Calculated properties

Crystal, Symmetry, Functional, Remark, Energy of mixing from ZnTe and HgTe in the F-43m structure [meV/atom]
ordered Zn0.5Hg0.5Te, P-4m2, DFT (LDA), doubtful: it includes the strain energy of another functional's geometry, 13.46